BaIn2Se4 in Fddd, no. 70 / r²SCAN+rVV10 / shortest In–Se distance 2.55 Å / shortest Ba–Se distance 3.34 Å
RbLuZnS3 in Cmcm, no. 63 / r²SCAN+rVV10 / shortest Zn–S distance 2.29 Å / shortest Lu–S distance 2.69 Å / shortest Rb–S distance 3.32 Å
Fe2RhAl3 in P4/mmm, no. 123 / r²SCAN / shortest Fe–Al distance 2.55 Å / shortest Rh–Al distance 2.56 Å
BaNiUSe3 in Cmcm, no. 63 / r²SCAN+rVV10 / shortest Ni–Se distance 2.41 Å / shortest U–Se distance 2.79 Å / shortest Ba–Se distance 3.21 Å